First-principles data

According to B3LYP-D4/C-PCM, Si(NH2)2F-NHSiH3 (silicon nitride cluster model) + HF in water at the first intermediate of Si-N cleavage (6 further explicit waters, etchant at 1 mol/L, associative path; at this point: adduct) has a Si-N distance (bond to the leaving group) of 1.722 Å.

At the B3LYP-D4/C-PCM level, the second transition state for cleavage of the Si-N bond in the silicon nitride cluster model Si(OH)3-NH2 by aqueous NH2O⁻ (3 further explicit waters, etchant at 1 mol/L, associative path; at this point: H transfer) shows a Si-N distance (bond to the leaving group) of 1.857 Å and a magnitude of the imaginary frequency of 942 cm-1.

At the B3LYP-D4/C-PCM level, the fourth transition state in the aqueous cleavage of the Si-N bond of SiF3-N(SiH3)2 (a cluster model of silicon nitride) by water (helped by H2SO4) (3 further explicit waters, etchant at 1 mol/L, its parts already together, associative path; at this point: Si-O breaks and 2 H transfers) shows a Si-N distance (bond to the leaving group) of 1.874 Å and a magnitude of the imaginary frequency of 58 cm-1.

At the B3LYP-D4/C-PCM level, the second transition state in the aqueous cleavage of the Si-N bond of Si(NH2)-NH at a corner of the cage Si4(NH)6, whose other corners bear H (a cluster model of silicon nitride) by F⁻ (3 further explicit waters, etchant at 1 mol/L, associative path; at this point: H transfer) shows a Si-N distance (bond to the leaving group) of 1.788 Å and a magnitude of the imaginary frequency of 1040 cm-1.

According to B3LYP-D4/C-PCM, the fourth intermediate in the aqueous cleavage of the Si-N bond of SiF3-NHSiH3 (a cluster model of silicon nitride) by water (helped by F⁻) (3 further explicit waters, etchant at 1 mol/L, associative path; at this point: adduct) has a Si-N distance (bond to the leaving group) of 1.960 Å, a Si-O distance (new bond) of 1.627 Å and an angle between the new bond and the bond to the leaving group of 94 degrees.

According to B3LYP-D4/C-PCM, the second transition state in the aqueous cleavage of the Si-N bond of Si(NHSiH3)2(NH2)-NHSiH3 (a cluster model of silicon nitride) by HF with H3O⁺ (3 further explicit waters, etchant at 1 mol/L, its parts already together, associative path; at this point: H transfer) has a Si-N distance (bond to the leaving group) of 1.809 Å and a magnitude of the imaginary frequency of 878 cm-1.

At the B3LYP-D4/C-PCM level, the third transition state for Si–N bond cleavage by aqueous H2SO4 in the silicon nitride cluster model Si(NH2)2F-NHSiH3 (3 further explicit waters, etchant at 1 mol/L, its parts already together, associative path; at this point: H transfer) shows a Si-N distance (bond to the leaving group) of 1.699 Å and a magnitude of the imaginary frequency of 717 cm-1.

According to B3LYP-D4/C-PCM, the third transition state in the aqueous cleavage of the Si-N bond of Si(NHSiH3)(OH)2-NHSiH3 (a cluster model of silicon nitride) by F⁻ (3 further explicit waters, etchant at 1 mol/L, associative path; at this point: Si-N breaks and H transfer) has a Si-N distance (bond to the leaving group) of 2.122 Å and a magnitude of the imaginary frequency of 805 cm-1.

According to B3LYP-D4/C-PCM, the second intermediate in the aqueous cleavage of the Si-N bond of Si(NH2)2(OH)-NHSiH3 (a cluster model of silicon nitride) by F⁻ with NH4⁺ (3 further explicit waters, etchant at 1 mol/L, its parts already together, associative path; at this point: adduct) has a Si-N distance (bond to the leaving group) of 1.735 Å, a Si-F distance (new bond) of 1.717 Å and an angle between the new bond and the bond to the leaving group of 91 degrees.

At the B3LYP-D4/C-PCM level, the first transition state in the aqueous cleavage of the Si-N bond of Si(NH2)3-NHSiH3 (a cluster model of silicon nitride) by acetic acid (3 further explicit waters, etchant at 1 mol/L, associative path; at this point: Si-O forms and H transfer) shows a Si-N distance (bond to the leaving group) of 1.713 Å, a magnitude of the imaginary frequency of 126 cm-1, a Si-O distance (forming bond) of 2.379 Å and an angle between the forming bond and the bond to the leaving group of 88 degrees.

According to B3LYP-D4/C-PCM, INT2 for Si–N bond cleavage in Si(NH2)3-NHBH2 (SiBN cluster model) by aqueous HF2⁻ (3 further explicit waters, etchant at 1 mol/L, associative path; at this point: adduct) has a Si-N distance (bond to the leaving group) of 1.834 Å, a Si-F distance (new bond) of 1.935 Å and an angle between the new bond and the bond to the leaving group of 179 degrees.

According to B3LYP-D4/C-PCM, the third transition state for Si–N bond breaking in silicon nitride wet etching by aqueous OH⁻ (cluster model Si(OH)3-NH2) (4 further explicit waters, etchant at 1 mol/L, associative path; at this point: H transfer) has a Si-N distance (bond to the leaving group) of 2.028 Å and a magnitude of the imaginary frequency of 552 cm-1.

According to ωB97X-D3(BJ), the gas-phase reaction Si(CH3)3(NHSi(CH3)3) + Si(NH2)4 → Si(CH3)3(NH2) + Si(CH3)3(NHSi(NH2)3) (second reactant: a molecular model of an amino group; surface modeled: silicon nitride) has a Si-N distance (new bond in the first product) of 1.73 Å, a Si-N Mayer bond order (new bond in the first product) of 1.15, a Hirshfeld charge on the Si in the first product of 0.41 e, a Si-N distance (new bond in the second product) of 1.72 Å, a Si-N Mayer bond order (new bond in the second product) of 1.11 and a Hirshfeld charge on the Si at the reaction site in the second product of 0.47 e.

According to B3LYP-D4/C-PCM, the second intermediate in the aqueous cleavage of the Si-N bond of Si(NH2)3-NHSi(CH3)3 (a cluster model of SiCN) by F⁻ (3 further explicit waters, etchant at 1 mol/L, associative path; at this point: adduct) has a Si-N distance (bond to the leaving group) of 2.028 Å, a Si-F distance (new bond) of 1.741 Å and an angle between the new bond and the bond to the leaving group of 179 degrees.

According to B3LYP-D4/C-PCM, the third intermediate in the aqueous cleavage of the Si-N bond of Si(NH2)3-NHSiF3 (a cluster model of silicon nitride) by acid hydrolysis with H3O⁺ (3 further explicit waters, etchant at 1 mol/L, associative path; at this point: adduct) has a Si-N distance (bond to the leaving group) of 1.801 Å.

At the B3LYP-D4/C-PCM level, the third transition state for Si–N bond cleavage by aqueous H3PO4 in the silicon nitride cluster model SiF3-NHSiH3 (3 further explicit waters, etchant at 1 mol/L, associative path; at this point: Si-O forms) shows a Si-N distance (bond to the leaving group) of 1.912 Å, a magnitude of the imaginary frequency of 73 cm-1, a Si-O distance (forming bond) of 3.051 Å and an angle between the forming bond and the bond to the leaving group of 70 degrees.

At the B3LYP-D4/C-PCM level, the fourth intermediate in the aqueous cleavage of the Si-N bond of SiF3-NHSiH3 (a cluster model of silicon nitride) by acetic acid (3 further explicit waters, etchant at 1 mol/L, associative path; at this point: adduct) shows a Si-N distance (bond to the leaving group) of 1.954 Å.

At the ωB97X-D3(BJ) level, the transition state of the gas-phase reaction Si(CH3)3(N(CH3)2) + cyclo[OSiH2OSiH2OSiH2] → Si(CH3)3(OSiH2OSiH2OSiH2N(CH3)2) (singlet path; second reactant: a molecular model of a siloxane ring of three Si; surface modeled: silica) shows a Si-N distance (forming bond) of 1.85 Å and a Si-N Mayer bond order (forming bond) of 0.78.

According to B3LYP-D4/C-PCM, the second intermediate in the aqueous cleavage of the Si-N bond of Si(NHSiH3)2F-NHSiH3 (a cluster model of silicon nitride) by water (helped by HF) (3 further explicit waters, etchant at 1 mol/L, associative path; at this point: adduct) has a Si-N distance (bond to the leaving group) of 1.730 Å, a Si-O distance (new bond) of 1.662 Å and an angle between the new bond and the bond to the leaving group of 121 degrees.

According to B3LYP-D4/C-PCM, aqueous SiF-NH at a corner of the cage Si4(NH)6, whose other corners bear H (reactant state, dash marks the bond to be attacked) has a Si-N distance (bond to the leaving group) of 1.723 Å.

At the B3LYP-D4/C-PCM level, the first transition state in the aqueous cleavage of the Si-N bond of Si(NH2)3-NHSi(OH)3 (a cluster model of silicon nitride) by water (3 further explicit waters, in pure water, associative path; at this point: Si-O forms and H transfer) shows a Si-N distance (bond to the leaving group) of 1.718 Å, a magnitude of the imaginary frequency of 141 cm-1, a Si-O distance (forming bond) of 2.346 Å and an angle between the forming bond and the bond to the leaving group of 84 degrees.

According to ωB97X-D3(BJ), the gas-phase reaction H2O + cyclo[NHSiH2NHSiH2] → NH2SiH2NHSiH2OH (second reactant: a molecular model of a silazane ring of two Si; surface modeled: silicon nitride) (remark: a structure keeps a stray imaginary mode) has a Si-N distance (reacting bond in the second reactant) of 1.73 Å, a Si-N Mayer bond order (reacting bond in the second reactant) of 1.05 and a Hirshfeld charge on the Si at the reaction site in the second reactant of 0.42 e.

According to B3LYP-D4/C-PCM, the first intermediate in the aqueous cleavage of the Si-N bond of Si(NH2)3-NHSi(CH3)3 (a cluster model of SiCN) by F⁻ (3 further explicit waters, etchant at 1 mol/L, associative path; at this point: adduct) has a Si-N distance (bond to the leaving group) of 1.757 Å, a Si-F distance (new bond) of 1.786 Å and an angle between the new bond and the bond to the leaving group of 88 degrees.

According to B3LYP-D4/C-PCM, the second transition state in the aqueous cleavage of the Si-N bond of Si(OH)3-NHSi(OH)3 (a cluster model of silicon nitride) by HF with H3O⁺ (3 further explicit waters, etchant at 1 mol/L, its parts already together, associative path; at this point: Si-N breaks) has a Si-N distance (bond to the leaving group) of 2.392 Å and a magnitude of the imaginary frequency of 154 cm-1.

At the B3LYP-D4/C-PCM level, the third transition state in the aqueous cleavage of the Si-N bond of SiH(NH2)2-NHSiH3 (a cluster model of hydrogen-rich nitride or polysilazane) by water (helped by H3PO4) (3 further explicit waters, etchant at 1 mol/L, associative path; at this point: Si-O forms) shows a Si-N distance (bond to the leaving group) of 1.767 Å, a magnitude of the imaginary frequency of 80 cm-1, a Si-O distance (forming bond) of 2.524 Å and an angle between the forming bond and the bond to the leaving group of 176 degrees.

At the B3LYP-D4/C-PCM level, the fourth transition state in the aqueous cleavage of the Si-N bond of Si(NH2)2F-NHSiH3 (a cluster model of silicon nitride) by H2F3⁻ (3 further explicit waters, etchant at 1 mol/L, associative path; at this point: 2 H transfers) shows a Si-N distance (bond to the leaving group) of 1.780 Å and a magnitude of the imaginary frequency of 493 cm-1.

According to B3LYP-D4/C-PCM, the first transition state in the aqueous cleavage of the Si-N bond of Si(NHSiH3)2(OH)-NHSiH3 (a cluster model of silicon nitride) by HF with H3PO4 (3 further explicit waters, etchant at 1 mol/L, its parts already together, associative path; at this point: Si-O forms) has a Si-N distance (bond to the leaving group) of 1.708 Å, a magnitude of the imaginary frequency of 91 cm-1, a Si-O distance (forming bond) of 2.315 Å and an angle between the forming bond and the bond to the leaving group of 82 degrees.

According to B3LYP-D4/C-PCM, the first intermediate in the aqueous cleavage of the Si-N bond of SiF2-NH in the ring SiF2NH(SiH2NH)2 (a cluster model of silicon nitride) by F⁻ (3 further explicit waters, etchant at 1 mol/L, associative path; at this point: adduct) has a Si-N distance (bond to the leaving group) of 1.792 Å, a Si-O distance (new bond) of 1.672 Å and an angle between the new bond and the bond to the leaving group of 121 degrees.

At the B3LYP-D4/C-PCM level, the third intermediate in the aqueous cleavage of the Si-N bond of Si(NH2)2F-NH2 (a cluster model of silicon nitride) by H3PO4 (3 further explicit waters, etchant at 1 mol/L, associative path; at this point: adduct) shows a Si-N distance (bond to the leaving group) of 1.947 Å.

According to B3LYP-D4/C-PCM, the second transition state in the aqueous cleavage of the Si-N bond of Si(NH2)2-NH in the ring Si(NH2)2NH(SiH2NH)2 (a cluster model of silicon nitride) by HF with H3O⁺ (3 further explicit waters, etchant at 1 mol/L, its parts already together, associative path; at this point: Si-O forms) has a Si-N distance (bond to the leaving group) of 1.723 Å, a magnitude of the imaginary frequency of 52 cm-1, a Si-O distance (forming bond) of 2.867 Å and an angle between the forming bond and the bond to the leaving group of 174 degrees.

At the B3LYP-D4/C-PCM level, the third transition state for Si–N bond cleavage by aqueous NH3 in the silicon nitride cluster model SiF3-NHSiH3 (3 further explicit waters, etchant at 1 mol/L, associative path; at this point: Si-N forms) shows a Si-N distance (bond to the leaving group) of 1.884 Å, a magnitude of the imaginary frequency of 128 cm-1, a Si-N distance (forming bond) of 2.940 Å and an angle between the forming bond and the bond to the leaving group of 71 degrees.

According to B3LYP-D4/C-PCM, the second intermediate in the aqueous cleavage of the Si-N bond of Si(NHSiH3)(NH2)2-NH2 (a cluster model of silicon nitride) by HF with H3O⁺ (3 further explicit waters, etchant at 1 mol/L, its parts already together, associative path; at this point: adduct) has a Si-N distance (bond to the leaving group) of 1.708 Å, a Si-O distance (new bond) of 1.672 Å and an angle between the new bond and the bond to the leaving group of 124 degrees.